Formula & Case & Theory & Remark & Result \\
\hline
Al(CH3CH(CH2)CH3)(acac) adsorbed on Al-terminated θ-CuAl2(001) & acac: acetylacetonate & rev-vdW-DF2 & - & work function change on adsorption (one adsorbate per 1.83 nm²) -0.31 eV; highest harmonic wavenumber of the adsorbate 3059 cm-1 \\
Al(CH$_{3}$) on Al/Sc-terminated Al$_{3}$Sc(111) with 9.5 preadsorbed C atoms/nm² & periodic surface cell of 1.16 square nanometres & rev-vdW-DF2 & the surface itself rearranges; the layer rearranges into a higher form than its reference, and a lower one may exist; the layer has a lower arrangement that the search missed; may include a further rebuilding of the surface & work function change on adsorption -0.01 eV; highest harmonic wavenumber of the adsorbate 3019 cm-1 \\
Cl$_{2}$ adsorption complex on clean Ti(0001) & coverage 0.84 per nm², reacted: split into 2 × Cl (on Ti), 1 Cl-Cl bond opened & r²SCAN+rVV10 & the slab's magnetism is unchecked; the slab's magnetism is probably much exaggerated & work function change on adsorption 0.00 eV; magnitude of the adsorbate's Hirshfeld spin moment 0.26 μB \\